Computed values

## bare Ir(111), surface Ir atom (bonded to 9 Ir, and to Co of the adsorbate; level with the adsorbate-free surface's top heavy atom; one of 2 alike) beside intact adsorbed CoCp2, coverage 0.98 per nm²
PBEsol ΔSCF on r2SCAN+rVV10 geometries results
remark: its lab check passed, but had no case like this; partly dissociated, with a bond stretched by over 18%; may be in another magnetic state
Ir 4f7/2 BE (vs. E_F, one-point calibration to experiment): 60.37 eV
ΔE_B(Ir 4f7/2) relative to the substrate line: -0.44 eV